compound; symmetry; case; theory; remark; result
CoScSi₂Zr; No. 12; -; Meep, on r2SCAN; -; "WGP extinction ratio at 248 nm 33.0 dB; WGP transmission T (λ = 248 nm) 44 %"
BiO₇Ti₈; No. 65; -; Meep, on r2SCAN; -; "WGP extinction ratio at 248 nm 16.5 dB; WGP transmission T (λ = 248 nm) 40 %"
Mn5SiB2; I4/mcm; gap: HSE06, wavelength: 248, period: 100, width: 30, height: 150; an index that was given by hand; with an index that was given by hand; "WGP extinction ratio at 248 nm 26.2 dB; WGP transmission T (λ = 248 nm) 46 %; Re(ñ) of the film at 248 nm 1.82; k (film, λ = 248 nm) 2.19"
Ga₂SiTe; No. 122; -; Meep, on r2SCAN with the gap of HSE06; -; "WGP extinction ratio at 248 nm 32.8 dB; WGP transmission T (λ = 248 nm) 51 %"
LiO₂Ru; No. 58; -; Meep, on r2SCAN; -; "WGP extinction ratio at 248 nm 13.4 dB; WGP transmission T (λ = 248 nm) 61 %"
HoLiPbSe₃; No. 62; -; Meep, on r2SCAN+rVV10 with the gap of HSE06; -; "WGP extinction ratio at 248 nm 33.6 dB; WGP transmission T (λ = 248 nm) 47 %"
Cu₂GeTe₃; No. 44; -; Meep, on r2SCAN; -; "WGP extinction ratio at 248 nm 28.7 dB; WGP transmission T (λ = 248 nm) 44 %"
MgNi2Ge2; I4/mmm; -; Meep, on r2SCAN; -; "WGP extinction ratio at 248 nm 24.2 dB; WGP transmission T (λ = 248 nm) 45 %"
InS₂Ta; No. 187; -; Meep, on r2SCAN; -; "WGP extinction ratio at 248 nm 46.9 dB; WGP transmission T (λ = 248 nm) 42 %"
NiTe₂V; No. 53; -; Meep, on r2SCAN; -; "WGP extinction ratio at 248 nm 29.3 dB; WGP transmission T (λ = 248 nm) 44 %"
KFeMo2O8; P-3m1; -; Meep, on r2SCAN+U with the gap of HSE06; -; "WGP extinction ratio at 248 nm 9.6 dB; WGP transmission T (λ = 248 nm) 67 %"
MgO₅V₂; No. 63; gap: own, wavelength: 248, period: 100, width: 30, height: 150; Meep, on r2SCAN; -; "WGP extinction ratio at 248 nm 13.7 dB; WGP transmission T (λ = 248 nm) 62 %"
Ag6MoCl12; R-3; -; Meep, on r2SCAN; -; "WGP extinction ratio at 248 nm 8.1 dB; WGP transmission T (λ = 248 nm) 69 %"
GeLiY; No. 189; -; Meep, on r2SCAN; -; "WGP extinction ratio at 248 nm 21.6 dB; WGP transmission T (λ = 248 nm) 43 %"
Bi₃MnPd₁₂; No. 123; -; Meep, on r2SCAN; -; "WGP extinction ratio at 248 nm 22.7 dB; WGP transmission T (λ = 248 nm) 44 %"
P; Pm-3m; -; Meep, on r2SCAN+rVV10; -; "WGP extinction ratio at 248 nm 20.4 dB; WGP transmission T (λ = 248 nm) 56 %"
Cu₆O₈Sn; No. 225; -; Meep, on r2SCAN+U with the gap of HSE06; -; "WGP extinction ratio at 248 nm 20.2 dB; WGP transmission T (λ = 248 nm) 52 %"
In₆O₁₂Re; No. 148; gap: own, wavelength: 248, period: 100, width: 30, height: 150; Meep, on r2SCAN with the gap of VASP's r2SCAN; -; "WGP extinction ratio at 248 nm 9.7 dB; WGP transmission T (λ = 248 nm) 59 %"
SiTe; No. 160; gap: HSE06, wavelength: 248, period: 100, width: 30, height: 150; Meep, on r2SCAN+rVV10; -; "WGP extinction ratio at 248 nm 18.7 dB; WGP transmission T (λ = 248 nm) 43 %"
InAs4Te7; P-3m1; -; Meep, on r2SCAN+rVV10; -; "WGP extinction ratio at 248 nm 10.5 dB; WGP transmission T (λ = 248 nm) 39 %"
rhombohedral Al₄C₃; -; -; Meep, on r2SCAN with the gap of HSE06; -; "WGP extinction ratio at 248 nm 18.8 dB; WGP transmission T (λ = 248 nm) 18 %"
As₁₆Te₃; No. 166; -; Meep, on r2SCAN+rVV10; -; "WGP extinction ratio at 248 nm 23.0 dB; WGP transmission T (λ = 248 nm) 50 %"
La3ZrPd12; Im-3m; -; Meep, on r2SCAN; -; "WGP extinction ratio at 248 nm 30.8 dB; WGP transmission T (λ = 248 nm) 48 %"
Zn2VO4; P4122; -; Meep, on r2SCAN with the gap of HSE06; -; "WGP extinction ratio at 248 nm 12.5 dB; WGP transmission T (λ = 248 nm) 65 %"
Sc5Zr5Ga6; Amm2; -; Meep, on r2SCAN; -; "WGP extinction ratio at 248 nm 31.9 dB; WGP transmission T (λ = 248 nm) 44 %"
In₇Sn₂; No. 162; -; Meep, on r2SCAN; -; "WGP extinction ratio at 248 nm 14.1 dB; WGP transmission T (λ = 248 nm) 52 %"
Ba₈O₂₇Sb₁₀; No. 146; gap: own, wavelength: 248, period: 100, width: 30, height: 150; Meep, on r2SCAN; -; "WGP extinction ratio at 248 nm 15.3 dB; WGP transmission T (λ = 248 nm) 56 %"
Co₂Fe₇; No. 164; -; Meep, on r2SCAN; -; "WGP extinction ratio at 248 nm 22.1 dB; WGP transmission T (λ = 248 nm) 52 %"
AcFeO₃; No. 221; -; Meep, on r2SCAN+U with the gap of HSE06; -; "WGP extinction ratio at 248 nm 20.5 dB; WGP transmission T (λ = 248 nm) 44 %"
FeO₆Sr₂Ta; No. 14; -; Meep, on r2SCAN with the gap of HSE06; -; "WGP extinction ratio at 248 nm 12.4 dB; WGP transmission T (λ = 248 nm) 64 %"
In₂Pd₃Zr; No. 164; -; Meep, on r2SCAN; -; "WGP extinction ratio at 248 nm 29.5 dB; WGP transmission T (λ = 248 nm) 46 %"
spinel Cu2GeO4; I41/amd; -; Meep, on r2SCAN with the gap of HSE06; -; "WGP extinction ratio at 248 nm 11.0 dB; WGP transmission T (λ = 248 nm) 60 %"